When a neutral Ge vacancy (VGe) (site 2 of 2) in Co2GeSi (R3, no. 146) (supercell of 32 atoms) is calculated with r²SCAN (remark: doubtful: the moment doesn't fit the electron count, so bands are partly filled on this k-mesh), the cell spin magnetic moment is 5.875 μ_B and the maximum local spin moment is 0.752 μ_B.

When the Y-Pt-Au-Zn compound Y3Pt2AuZn3 (P-62m, no. 189) is calculated with HSE06, the D(E) averaged from about 0.2 eV below to about 0.2 eV above EF is 0.565 states/eV per atom.

We ran optB88-vdW on a Sn substitutional on In (SnIn) (site 2 of 6) in In6NP3As2 (Pm, no. 6) (substitution level 1/12) (remark: doubtful: it includes the strain energy of another functional's geometry) and found that its ΔE_sub is 0.29 eV.

We ran PBEsol on an O substitutional on N (ON) (site 2 of 3) in Al5GaN5P (R3, no. 146) (substitution level 1/10) and found that its cell spin magnetic moment is 0.997 μ_B and its maximum local spin moment is 0.261 μ_B.

We ran r²SCAN on Cd6Zn3MgS2Te8 (P1, no. 1) and found that its density ρ is 5.352 g/cc, its avg. NN distance rNN is 2.607 Å, its length of lattice vector a is 7.657 Å, its lattice constant b is 7.657 Å, its cell parameter along the c axis is 11.73 Å and its mean Mg NN distance is 2.443 Å.

When the (1 0 0) face of nickel gallium silicide Ni5Ga2Si (I4/mmm, no. 139) (d_slab = 5.4 Å) is calculated with PBEsol, the WF is 4.82 eV.

When the Ti-In compound Ti5In2 (C2/m, no. 12) is calculated with HSE06, the D(E) averaged from about 0.4 eV below to about 0.4 eV above EF is 0.658 states/eV per atom.

When Mg2HfTiN4 (P2/m) is calculated with r²SCAN, the length of lattice vector a is 5.354 Å, the lattice constant b is 3.097 Å and the cell parameter along the c axis is 5.354 Å.

When MoSiGe (Cmmm) is calculated with PBEsol, the computed band gap is 0.00 eV.

When a Bi substitutional on Ge (BiGe) in α-PbO2-type germanium oxide (substitution level 1/8) is calculated with PBEsol+U (remark: doubtful), the cell spin magnetic moment is 0.258 μ_B and the maximum local spin moment is 0.055 μ_B.

When the (0 0 1) face of Au-Cu compound Au5Cu2 (C2/c, no. 15) (d_slab = 10.9 Å) is calculated with HSE03 (remark: doubtful: it includes the strain energy of another functional's geometry), the E_surf is 0.98 J m-2.

When the U-Ni-In compound UNi2In (Fm-3m, no. 225) is calculated with PBEsol, the ΔEf is -0.05 eV per atom.